rhombohedral BiFeO3 [R3c], Be substituting for Fe, 1 in 8 | DFT-r2SCAN | M_tot per cell 4 Bohr magnetons | largest on-site spin moment 3.865 Bohr magnetons
NiAs-type PtSn [P6_3/mmc], Y_Pt center, 1 in 16 | DFT-HSE06 (remark: doubtful) | substitution energy E_sub 1.74 eV
Ba6GaBi2 [P-62m] | SCAN | theoretical E_gap 0.00 eV
tetragonal RuO2 [P4_2/mnm] | HSEsol | DOS near EF (about ±0.4 eV) 0.235 states/eV per atom